Computed values

GaIn2Pb3Sr2Zn2 (C2) | DFT-r2SCAN | lowest optical phonon at the zone centre (negative if imaginary) 25.30 cm⁻¹
F2H4P2Sn (C2/m), biaxial ε_∥ = -3%, (001) plane | PET-OMAD-S+D3(BJ) (machine-learned potential) | lowest optical phonon at the zone centre (negative if imaginary) 46.88 cm⁻¹
Mg2SiO4 (I-42d), at 3 GPa | r2SCAN+D3(BJ)-ATM | lowest optical phonon at the zone centre (negative if imaginary) 152.5 cm⁻¹ | mean electronic relative permittivity 2.683 | long-wavelength refractive index (mean over directions) 1.638 | birefringence (extraordinary less ordinary index) -0.017 [experiment: Mg2SiO4 (forsterite) at ambient pressure: refractive index 1.67 (at 589 nm, single value for birefringent crystal); Mg2SiO4 (forsterite, Pnma) at ambient pressure: size of the birefringence 0.035 (at 589 nm, gamma minus alpha)]
nickel carbide Ni2C (I4/mcm), 8 GPa | CHGNet 0.3.0 (machine-learned potential) | lowest optical phonon at the zone centre (negative if imaginary) -110.1 cm⁻¹
AsCl6MgRb (P312) | DFT-r2SCAN | lowest optical phonon at the zone centre (negative if imaginary) 53.59 cm⁻¹ | mean electronic relative permittivity 2.940 | long-wavelength refractive index (mean over directions) 1.715 | birefringence (extraordinary less ordinary index) -0.158
Nb4S3Se5 (P3m1), +1.2% uniaxial strain along [1-100] | r2SCAN+D3(BJ) | lowest optical phonon at the zone centre (negative if imaginary) 11.75 cm⁻¹
intermetallic RhNiCu6 (P4/mmm) | DFT-PBEsol | lowest optical phonon at the zone centre (negative if imaginary) 122.0 cm⁻¹ | resistivity from phonons at 300 K (in the basal plane) 7.538 μΩ cm | resistivity from phonons at 300 K (along c) 6.828 μΩ cm | electron-phonon coupling constant λ 0.173 | electrons' mean free path at 300 K 13.51 nm
CaCu5-type Pt5Sr, biaxial ε_∥ = +2.4%, (10-10) plane | DFT-HSE06 | lowest optical phonon at the zone centre (negative if imaginary) 55.10 cm⁻¹